First-principles data

W2MoSe6 (#189) | r2SCAN meta-GGA | electron effective mass m*: 0.67 m0